DFT results

Formula, Space group, System, Method, Result, expt.
Al3AsSb2, P3m1, -, PBEsol, polycrystalline transverse sound velocity 2.766 km/s; θ_D from elastic constants 305.1 K, -
CsF6HgMnRb, P42/mmc, -, MACE-MPA-0+D3(BJ) (machine-learned potential), polycrystalline transverse sound velocity 2.171 km/s; θ_D from elastic constants 277.1 K, -
Al2InP3, P3m1, -, PBE, polycrystalline transverse sound velocity 3.587 km/s; θ_D from elastic constants 419.6 K, -
Mo2ScV, P2/m, -, PBEsol, polycrystalline transverse sound velocity 2.604 km/s; θ_D from elastic constants 349.1 K, -
AlN3Sc2, Immm, -, r2SCAN, polycrystalline transverse sound velocity 6.217 km/s; θ_D from elastic constants 936.4 K, -
cadmium pyroantimonate, C2/m, -, PBE, polycrystalline transverse sound velocity 2.054 km/s; θ_D from elastic constants 271.5 K, -
TiAl2, I4/mmm, -, PBE, polycrystalline transverse sound velocity 3.117 km/s; θ_D from elastic constants 411.7 K, -
TaNbC, P3m1, -, PBE, polycrystalline transverse sound velocity 3.329 km/s; θ_D from elastic constants 457.4 K, -
zinc-blende GeSn, -, -, GFN1-xTB (tight binding), polycrystalline transverse sound velocity 2.008 km/s; θ_D from elastic constants 220.5 K, -
GePbCSn, Pmm2, -, PBE, polycrystalline transverse sound velocity 1.634 km/s; θ_D from elastic constants 188.3 K, -
barium aluminum niobate, Fm-3m, -, AM05, polycrystalline transverse sound velocity 4.165 km/s; θ_D from elastic constants 590.6 K, -
sodium bismuthate, C2/m, -, PBEsol, polycrystalline transverse sound velocity 1.977 km/s; θ_D from elastic constants 265.5 K, -
As3Ga4P, Pmm2, -, r2SCAN, polycrystalline transverse sound velocity 3.180 km/s; θ_D from elastic constants 373.6 K, -
tin telluride, P63/mmc, relaxed from the NiAs structure type, r2SCAN, polycrystalline transverse sound velocity 1.826 km/s; θ_D from elastic constants 188.9 K; mean Fermi velocity ⟨v_F⟩ 5.670 10⁵ m/s, "SnTe (Fm-3m): transverse speed of sound 1750 m/s (ultrasonic pulse echo); SnTe (cubic, Fm-3m): Debye temperature 140 K"
GaN6Sc5, P-6m2, -, PBEsol, polycrystalline transverse sound velocity 4.133 km/s; θ_D from elastic constants 588.4 K, -
LuScInN3, Imm2, -, PBEsol, polycrystalline transverse sound velocity 3.749 km/s; θ_D from elastic constants 535.8 K, -